First-principles data

Calculations on an O interstitial defect (O_i) in 4H-carborundum (charge-state-specific ground-state geometry) with DD-r²SCAN (remark: not checked against measurements) yield a relaxation volume (charge -2, Fermi level at the valence band top) of 10.2 Å³, a relaxation volume (charge -2, Fermi level at the conduction band bottom) of 9.2 Å³, a slope of the formation energy with tensile biaxial strain in the (001) plane (charge -2, Fermi level at the valence band top) of -185 meV/% and a slope of the formation energy with tensile strain under uniaxial stress along [100] (charge -2, Fermi level at the valence band top) of -74 meV/%.